DFT results

1. cubic Al (No. 225), cleavage along a (111) plane doped with In at Al sites, Γ_In = 3.63 nm⁻² (1 per 4 primitive 2D cells), cell charge q = 0, cleaved between atomic planes spaced by 2.30 Å: RPBE on rescaled r2SCAN geometries (remark: not checked against measurements) change in the rigid work of separation per In atom (from the pure crystal's) -0.58 eV, peak traction (in rigid separation, estimated at r2SCAN's peak opening) 8.40 GPa, relative change in the peak traction (from the pure crystal's, estimated at r2SCAN's peak opening) -22.3 %
2. hexagonal Co (No. 194), cleavage along a (0001) plane doped with In at Co sites, Γ_In = 4.78 nm⁻² (1 per 4 primitive 2D cells), cell charge q = 0, cleaved between atomic planes spaced by 1.98 Å: r2SCAN+rVV10 on rescaled PBEsol geometries (remark: not checked against measurements) change in the rigid work of separation per In atom (from the pure crystal's) -1.37 eV, peak traction (in rigid separation, estimated at PBEsol's peak opening) 28.5 GPa, relative change in the peak traction (from the pure crystal's, estimated at PBEsol's peak opening) -22.6 %